* ordered Mg0.75Zn0.25Te0.875Se0.125 in Imm2, orthorhombic: PET-OMAD-S (machine-learned potential) (remark: doubtful: the cell and its end members may not have kept one structure) ΔE_mix vs. Cmmm Mg3ZnTe4 and Cmmm Mg3ZnSe4 5.391 meV/atom